DFT results

With HSE06, we obtain for triclinic NaPSe3 in P-1, no. 2 a calculated energy gap of 2.18 eV.
Calculations on rhombohedral HfZn3Ga3 in R-3m, no. 166 with PBEsol yield an average DOS within approximately ±0.4 eV of the Fermi level of 0.293 states/eV per atom, a G_H of 51.05 GPa, a Young's modulus E in the Hill approximation of 128.5 GPa, a second-order elastic constant C11 of 189.4 GPa, a second-order elastic constant C12 of 57.85 GPa and a second-order elastic constant C13 of 38.45 GPa.
Calculations on a H_{i}^{0} center in trigonal RbNaIrF6 in P312, no. 149 (27-atom cell) with r2SCAN yield a total spin moment m_s of the cell of 2 μ_B and a largest single-site spin moment (m_max) of 0.538 μ_B.
With PBEsol, we obtain for Ga substituting for Cu in FePt6Cu in P4/mmm (1 in 4) an average DOS within approximately ±0.4 eV of the Fermi level of 0.858 states/eV per atom, a spin polarisation near the Fermi level of -8.28 % and a largest single-site spin moment (m_max) of 3.239 μ_B.